We ran transition-state theory on PBEsol on one adsorbed cobalt atom at a step with a triangular microfacet (B type) on the (0001) surface of zirconium (remark: the same calculation in r2SCAN+rVV10 missed its lab check on barriers; a lower route may have been missed; relaxed in another spin state, of nearly the same energy; functionals disagree on its spin; the prefactor is assumed, and may be tenfold off) and found that its exchange-mediated step-descent rate per path, 25 °C is 1e+08 s⁻¹, its exchange-mediated step-descent rate per path, 100 °C is 8.9e+08 s⁻¹, its exchange-mediated step-descent rate per path, 250 °C is 1e+10 s⁻¹ and its exchange-mediated step-descent rate per path, 400 °C is 4e+10 s⁻¹. When interstitial H in zinc-blende ZnS in F-43m (charge -1, C2v symmetry) is calculated with RPBE at r²SCAN's lattice, the ⟨d(H–Zn)⟩ (defect H, 2 neighbors, 64-site cell, 1 k-point) is 1.810 Å. We ran r²SCAN+rVV10 with PBEsol's Born charges and ε∞ on rock-salt MgO with 4 Be for Mg in 16 formula units (one quasi-random cell, (001) film clamped to the lattice of NbN, space group P1, pseudocubic axes a ≤ b, single domain at 0 K and fixed strain) (remark: not checked against measurements; the rock-salt cell is far from its ideal form; the film keeps a shear from its dopants' order; r2SCAN+rVV10 misses the rise in permittivity seen in real (Be,Mg)O films) and found that its ΔD/(ε0 ΔE) normal to the film between E = ±1 MV/cm is 7.90, its induced out-of-plane polarisation at a field of 1 MV/cm, in the stiffer sense is 0.61 μC/cm2 and its out-of-plane Wst at 1 MV/cm (stiffer field polarity) is 0.30 J/cm³. When a surface Si atom (bonded to 4 Ni and Si, and to C of the adsorbate; 0.1 Å above the adsorbate-free surface's top heavy atom) beside intact adsorbed Cr(CO)6 on clean NiSi(010) surface (indexed in Pnma with b as the shortest axis) (0.89 nm⁻² coverage) is calculated with RPBE ΔSCF on r²SCAN+rVV10 geometries (remark: its lab check passed, but had no case like this; the thin slab distorts; the surface is metastable, as it has a lower form; at best metastable, as a reacted form is lower), the Si 2p3/2 binding energy (referenced to the Fermi level, calibrated to one measured line) is 99.17 eV and the EB(Si 2p3/2) − EB(substrate Si 2p3/2) is -0.51 eV. We ran optB88-vdW//rev-vdW-DF2 on breakdown of HCOOH* into HCO* and OH* on an Mo(321) surface carrying a preadsorbed Cl layer of 7.2 atoms per nm² (simulation cell of 1.11 nm² in the surface plane) (remark: the same calculation in rev-vdW-DF2 missed its lab check on clean surfaces' barriers; the layer rearranges into a higher form than its reference, and a lower one may exist) and found that its energy barrier for the surface reaction from the adsorbed initial state is 0.42 eV. We ran ωB97M-V/C-PCM//B3LYP-D4 on the aqueous cleavage of the Si-O bond of Si(OH)2-O in the ring Si(OH)2O(SiH2O)3 (a cluster model of SiO2) by H3PO4 (3 further explicit waters, etchant at 1 mol/L, an alternative to the lowest path found, associative path) (remark: this method missed its lab check) and found that its Δ‡G at 25 °C (greatest increase from the reactants or any preceding local minimum) is 79.7 kJ mol⁻¹. We ran DFT-r2SCAN on a sodium-for-gallium substitution (NaGa) in GaN (charge 0, Cs but nearly C3v symmetry, local vibrational mode: the 2nd highest of 4, mainly a stretch of N-Na, in a phonon gap) and found that its normalized kinetic energy distribution (KED) weight in the mode for a neighboring N atom 2.21 Å away from the defect's Na is 0.68 and its kinetic energy distribution (KED) fraction for the Na atom in the defect is 0.10. We ran r²SCAN ΔSCF on r²SCAN+rVV10 geometries on a surface Hf atom (bonded to 6 O, and to Cl of the adsorbate; 1.0 Å below the adsorbate-free surface's top heavy atom) beside reacted TaCl5 (split into Cl4Ta (on Hf and O) and Cl (on Hf)) on clean (001) face of HfO2 in the monoclinic phase (0.95 nm⁻² coverage) (remark: its lab check passed, but had no case like this; the surface is metastable, as it has a lower form; its calibration, in a metal, may not carry over; other products may be lower; less sure for a transition metal in a compound) and found that its Hf 4f7/2 binding energy (referenced to the vacuum level of the adsorbate-free surface, calibrated to one measured line) is 22.45 eV.